Calculations on the (11-20) surface of Mn2AuC (R-3m) (4.3 Å film) with DFT-PBEsol yield a vacuum work function of 4.48 eV.
With DFT-PBEsol, we obtain for a ZnCuBa2(11-20) slab (R3m, rhombohedral) (8.9 Å film) a vacuum work function of 2.63 eV.